Simulation summary

compound  system  theory  Voronoi spin population of the atom [electrons]
monoclinic HfO₂  F_O-La_Hf, charge +1, spin 1/2, on the O site with 3 Hf at a mean 2.08 Å, about C1 symmetry, nucleus: Hf with 7 O at 2.01 to 2.32 Å, 2.11 Å from the atom with the most spin  r2SCAN on HSE06 geometries  -0.012